DFT results

At the DD-PBE0 on HSE06 geometries level, Ga-site Pt in hexagonal GaN (charge +2, spin 1/2, about Cs symmetry, nucleus: Ga with 4 N at 1.92 to 2.01 Å, 3.28 Å from the atom with the most spin, mean of 2 alike) (remark: the isotropic part lacks core polarization) shows a ⁶⁹Ga isotropic hyperfine coupling of 16.1 MHz and a ⁶⁹Ga anisotropic hyperfine parameter b (A∥ = a + 2b) of 2.85 MHz.